1. AlP (F-43m) with Ge replacing 3.12% of the P atoms (7.6×10²⁰ cm⁻³), periodic array of neutral dopants, at the undoped r2SCAN lattice, site symmetry -43m, no spin-orbit coupling: HSE06 on r2SCAN geometries (remark: not checked against measurements; another form is close in energy, and other methods may prefer it; its carriers are neither clearly free nor bound; the valence band edge is ill-defined) computed centroid of the lowest minority-spin in-gap impurity band above the VBM 0.08 eV, computed minimum energy of the lowest spin-minority impurity band in the band gap, measured from the valence band maximum 0.05 eV, computed minority-spin lowest impurity band in the gap, top above the valence band maximum 0.53 eV, electron filling of the lowest-energy minority-spin impurity band in the bandgap 100 %, percentage of the lowest minority-spin impurity band in the gap residing on Ge 36 %, proportion of the lowest in-gap impurity band localised on the neighbours of Ge (minority spin) 20 %